DFT results

## TbMn2Ge2 (I4/mmm)
DFT-r2SCAN results
bulk modulus: 86 GPa

## orthorhombic Cs$_{2}$SiP$_{2}$ (#72)
DFT-r2SCAN results
bulk modulus: 20 GPa

## monoclinic LuMoO$_{4}$ (#15)
r2SCAN+U results
bulk modulus: 175 GPa

## C54 titanium digermanide
DFT-PBEsol results
bulk modulus: 126 GPa

## monoclinic RbYMnWO$_{6}$ (#4)
r2SCAN+U results
bulk modulus: 70 GPa

## orthorhombic ErNiSi (#62)
DFT-r2SCAN results
bulk modulus: 124 GPa

## MoNiP8 (P-31c)
DFT-r2SCAN results
bulk modulus: 146 GPa

## tetragonal SrReO$_{4}$ (#88)
DFT-r2SCAN results
bulk modulus: 73 GPa

## Cd4TeSeS2 (I-4)
r2SCAN+rVV10 results
bulk modulus: 55 GPa

## trigonal Mg$_{2}$ZnP$_{2}$ (#156)
DFT-r2SCAN results
bulk modulus: 71 GPa

## LaZn3As3 (Pnma)
r2SCAN+rVV10 results
bulk modulus: 73 GPa

## Ca2NiWO6 (P21/c)
r2SCAN+U results
bulk modulus: 160 GPa

## monoclinic Fe$_{3}$Ga$_{4}$ (#12)
DFT-r2SCAN results
bulk modulus: 125 GPa

## rhombohedral MgCdO$_{2}$ (#166)
DFT-r2SCAN results
bulk modulus: 154 GPa

## monoclinic SrCa(O$_{2}$)$_{2}$ (#5)
DFT-r2SCAN results
bulk modulus: 86 GPa

## monoclinic GaAl$_{3}$N$_{4}$ (#6)
DFT-r2SCAN results
bulk modulus: 208 GPa